DFT results

Task: estimate the PET-OMat-S (machine-learned potential) result for RuRh4Ni5 [#156] ((0001) plane strained biaxially by +2.25%).
Answer: volume 13 Å³ per atom

Q: What does DFT (r2SCAN) give for Ru6PtNi2 [P-3m1]?
A: The volume is 13 Å³ per atom.